{"formula": "Sc₂AlN₃(100)", "sg": "C2/m, monoclinic", "case": "4.6 Å thick", "xc": "r²SCAN", "work function [eV]": 3.25}